Q: What does evGW@r2SCAN give for CsMnSb (space group P4/nmm, tetragonal)?
A: The calculated min. direct gap is 1.118 eV.

Task: estimate the PET-OMAD-S+D3(BJ) (machine-learned potential) result for Cd₂As₃I (space group C2/c, monoclinic) ((010) in-plane biaxial strain of +2%).
Answer: strain energy 3.625 meV/atom and average in-plane normal stress (+ tensile, − compressive) 1.177 GPa

Q: What does MACE-MPA-0 (machine-learned potential) give for Mn2Pd4InPb (space group R-3m) (remark: without LO-TO splitting)?
A: The top zone-centre optical mode is 160 1/cm.

Q: What does PET-OMat-S (machine-learned potential) give for Sr₂Pt₄Si₃ (space group I4̄m2, tetragonal)?
A: The V/N is 20 Å³/atom.